Computed values

[r2SCANh] monoclinic Zn4Ti5SiO16 in Cm, no. 8: volume = 11 Å³/atom
[r2SCAN] tetragonal AgCuZnSnTe4 in I-4, no. 82, (123) surface: surface energy = 0.4 J/m2
[LDA] monoclinic ScHf5N5 in C2/m, no. 12, (010) surface: work function = 3.0 eV
[PBEsol] Sc5Pd2Ga5 in Immm: shear modulus = 47 GPa, Young's modulus = 121 GPa
[r2SCAN] hexagonal LaPt4B in P6/mmm, no. 191: volume = 17 Å³/atom
[r2SCAN+rVV10] MgO: density-of-states mass of the electrons = 0.37 mₑ, density-of-states mass of the holes = 4.96 mₑ, electron mass in the lightest direction = 0.38 mₑ, electron mass in the heaviest direction = 0.38 mₑ, distance from the electrons' edge to the other spin's = 0.00 eV, holes' least distance to the next band, among the states near their edge = 0.00 eV
[HSE06+D3] rhombohedral CuGeAsSe in R3m, no. 160: net magnetic moment = 0.0 μB/atom
[r2SCAN] orthorhombic Ca3MgO4 in Cmmm, no. 65, (201) surface: ionization energy = 4.3 eV
[r2SCAN] SrLaMnTaO6 in Pc: formation energy = -3.2 eV/atom
[r2SCAN] hexagonal Ba2Mg6Sn3 in P-62m, no. 189: density = 3.94 g/cm³, energy above competing phases = 28 meV/atom, cohesive energy = 2.62 eV/atom, states at Fermi level = 0.34 per eV per atom
[r2SCAN+rVV10] monoclinic GaAl2N3 in Cm, no. 8: density = 4.29 g/cm³, energy above competing phases = 6 meV/atom, cohesive energy = 5.50 eV/atom
[r2SCAN] tetragonal Ca16Ge15SiN32 in I-4, no. 82, (100) surface: surface energy = 2.6 J/m2
[r2SCAN] monoclinic LiSmO2 in P21/c, no. 14: energy of the cheapest swap of two unlike atoms = 2.21 eV
[HSE06] tetragonal BaTe3 in P-421m, no. 113: complexity factor of the holes in HSE06 = 5.7, hole mass in HSE06, in the lightest direction = 1.26 mₑ, hole mass in HSE06, in the heaviest direction = 1.49 mₑ, least vertical distance from the holes' band to the next, near its edge, in HSE06 = 0.04 eV, assured complexity factor of the holes in HSE06 = 1.5, assured density-of-states mass of the holes in HSE06 = 2.35 mₑ
[r2SCAN] monoclinic BaWTeO5F2 in P21/c, no. 14: formation energy = -2.5 eV/atom
[r2SCAN] tetragonal Zn2SnSiP4 in I-4, no. 82: density = 4.03 g/cm³, energy above competing phases = 9 meV/atom, cohesive energy = 3.38 eV/atom